Computed values

Formula, Space group, Method, Result, expt.
CaSi2O5, P21/c, r2SCAN+rVV10, mass density 3.04 g/cm³; energy relative to the most stable decomposition products 34 meV per atom; E_coh 6.45 eV/atom, -
AgAsSe, Pnma, r2SCAN+rVV10, mass density 5.78 g/cm³; energy relative to the most stable decomposition products 48 meV per atom; E_coh 3.04 eV/atom; total DOS at the Fermi energy 0.08 per eV per atom, -
CsPaO3, C2/m, DFT (r2SCAN), mass density 6.22 g/cm³; energy relative to the most stable decomposition products 51 meV per atom; E_coh 6.37 eV/atom, -
LaSbN2, Cc, DFT (r2SCAN), mass density 6.59 g/cm³; energy relative to the most stable decomposition products 142 meV per atom; E_coh 4.66 eV/atom, -
tetragonal Mn5Ru6Sb5, "I-4, No. 82", DFT (r2SCAN), mass density 8.72 g/cm³; energy relative to the most stable decomposition products 30 meV per atom; E_coh 4.37 eV/atom; total DOS at the Fermi energy 0.44 per eV per atom, -
monoclinic Sc4TeS5, "C2, No. 5", DFT (r2SCAN), mass density 3.43 g/cm³; energy relative to the most stable decomposition products 79 meV per atom; E_coh 5.31 eV/atom, -
beta-Ca2SiO4, P21/c, DFT (r2SCAN), mass density 3.33 g/cm³; energy relative to the most stable decomposition products 14 meV per atom; E_coh 6.20 eV/atom, "density 3.28 g/cm³ (β, 293 K)"
half-Heusler HfIrAs, F-43m, DFT (r2SCAN), mass density 13.05 g/cm³; energy relative to the most stable decomposition products -50 meV per atom; E_coh 6.45 eV/atom; total DOS at the Fermi energy 0.01 per eV per atom, -
tetragonal BiMgSbO6, "P4_2nm, No. 102", r2SCAN+rVV10, mass density 7.02 g/cm³; energy relative to the most stable decomposition products 11 meV per atom; E_coh 4.43 eV/atom, -
trigonal Mn(TeO4)(TeO3), "P-3, No. 147", r2SCAN+U+rVV10, mass density 4.97 g/cm³; energy relative to the most stable decomposition products 244 meV per atom, -
tetragonal HgSc7N7, "P4/mmm, No. 123", DFT (r2SCAN), mass density 5.19 g/cm³; energy relative to the most stable decomposition products 106 meV per atom; E_coh 6.07 eV/atom; total DOS at the Fermi energy 0.03 per eV per atom, -
AgNiF6, P-1, r2SCAN+U+rVV10, mass density 4.98 g/cm³; energy relative to the most stable decomposition products 28 meV per atom, -
tetragonal CsNi5Ge3, "P4/mmm, No. 123", r2SCAN+rVV10, mass density 7.10 g/cm³; energy relative to the most stable decomposition products 92 meV per atom; E_coh 4.36 eV/atom; total DOS at the Fermi energy 0.43 per eV per atom, -
orthorhombic SrLaInSeS3, "Pmc2_1, No. 26", r2SCAN+rVV10, mass density 4.94 g/cm³; energy relative to the most stable decomposition products 27 meV per atom; E_coh 4.84 eV/atom, -
Mg7Hg8TcSe8S8, R3m, r2SCAN+rVV10, mass density 5.57 g/cm³; energy relative to the most stable decomposition products 173 meV per atom; E_coh 2.98 eV/atom, -
tetragonal zinc thioaluminate, "I-4, No. 82", DFT (r2SCAN), mass density 2.82 g/cm³; energy relative to the most stable decomposition products -23 meV per atom; E_coh 4.12 eV/atom, "ZnAl2S4 (wurtzite, P63mc): density 2.727 g/cm³ (calculated from lattice parameters)"